Calculated properties

When the product complex of the gas-phase silylation Mo(CH2CHCH2)Cp(CO)2 + SiHCl3 → Mo(SiCl3)Cp(CO)2 + CH3CHCH2 (spin-zero state) is calculated with PBE0-D3(BJ)//ωB97X-D3(BJ) (remark: not checked against measurements), the ΔH(298 K) relative to separated reactants is -63.6 kJ/mol.
When the product complex of the gas-phase ligand exchange Nb((CH3)3CN)(N(CH3)2)3 + Al(CH3)2Cl → Nb((CH3)3CN)(N(CH3)2)2Cl + Al(N(CH3)2)(CH3)2 (spin-zero state) is calculated with r²SCAN-D4//ωB97X-D3(BJ) (remark: not checked against measurements), the ΔH(298 K) relative to separated reactants is -191.7 kJ/mol.
We ran PW6B95-D3(BJ)//ωB97X-D3(BJ) on an intermediate in the gas-phase ligand-exchange reaction NbBr5 + Al(N(CH3)2)3 → Nb(N(CH3)2)Br4 + Al(N(CH3)2)2Br (2S+1 = 1, both reactant-side and product-side bonds present) (remark: not checked against measurements) and found that its ΔH(298 K) relative to separated reactants is -138.4 kJ/mol.
We ran ωB97M-V//ωB97X-D3(BJ) on the pre-reactive complex for the protonolysis reaction Ta(CH3O)2Cl3 + CH3OH → Ta(CH3O)3Cl2 + HCl in the gas phase (spin-zero state) (remark: not checked against measurements) and found that its ΔH(298 K) relative to separated reactants is -89.6 kJ/mol.